Q: What does HSE06 give for the Nb-Mo compound Nb3Mo4 in R-3m?
A: The calculated bandgap energy is 0.00 eV.

Q: What does rev-vdW-DF2 give for TaS2 (tantalum(IV) sulfide) in R-3m ([11-20], [1-100] shear strain component = +6.75%)?
A: The calculated bandgap energy is 0.00 eV.